* EuAl (Pmmn, #59): r2SCAN volume per atom 26.9 Å³ per atom